[PET-OMat-S (machine-learned potential)] tetragonal WHfO4 (P4/nmm, #129), +2% biaxial strain in the (001) plane: volume = 11.2 Å³/atom